Computed values

When C_O + H near the interface of amorphous SiO2 on amorphous InGaZnO4 (depth in a-InGaZnO4 = 2.5 Å, relative to interface 2) is calculated with DFT-HSE06 (remark: one site in one model; one charge is only metastable; the glass itself may hold the carrier; the passivant doesn't stay bonded at the defect; includes a wider rearrangement of the stack; an unsure charge correction; its depth differs with its charge; this method missed its lab check), the (+5/+4) charge transition level above the a-InGaZnO4 VBM is 3.54 eV.